compound & space group & system & functional & remark & defect formation energy with E$_{F}$ halfway between the VBM and CBM [eV] & most stable charge state with the Fermi level at midgap [e] \\
\hline
2H-AlN & - & cobalt at an interstitial site, Δμ$_{i}$ = 0 for all elements, relative to the elemental phases & rev-vdW-DF2 with HSE06 band edges & a lower state may be missing; not checked against measurements & 5.46 & 1 \\
diamond cubic Si & Fd$\bar{3}$m & substitutional lead atom, Δμ$_{i}$ = 0 for all elements, relative to the elemental phases & r2SCAN with HSE06 band edges & not checked against measurements & 1.40 & 0.00 \\